{"compound": "triclinic In₃Ti₂N₅", "space_group": "#1", "method": "r²SCAN", "magnetic moment [μB per atom]": 0.00}
{"compound": "rhombohedral NaLi₂MnAl₃O₇", "space_group": "#160", "method": "r2SCAN+U", "magnetic moment [μB per atom]": 0.00}
{"compound": "orthorhombic MgNiZrO₄", "space_group": "#62", "method": "r2SCAN+U", "magnetic moment [μB per atom]": 0.00}
{"compound": "tetragonal Fe₄N (tetrairon nitride)", "space_group": "#115", "method": "r²SCAN", "magnetic moment [μB per atom]": 0.00, "expt.": "Fe4N (Pm-3m): saturation moment per atom = 1.8 μB"}